Simulation summary

Calculations on Fe_{Si} (site 3 of 3) in delta-strontium metasilicate (substituted fraction x = 1/6) with AM05+U yield a M_tot per cell of 4 μ_B and a largest atomic spin magnetic moment of 3.627 μ_B.